Calculated properties

* ZrTa5 in Cmmm: DFT-HSE06 theoretical band-gap energy 0.00 eV
* Ta5Pt3 in Cmmm: DFT-HSE06 theoretical band-gap energy 0.00 eV
* Ti3CN2 in Immm: DFT-HSE06 theoretical band-gap energy 0.00 eV
* Hf4Te3Se in I4mm: HSE06+D3(BJ) (remark: doubtful: it relaxed to a cell whose proportions differ from the given one's by over 8%) theoretical band-gap energy 0.00 eV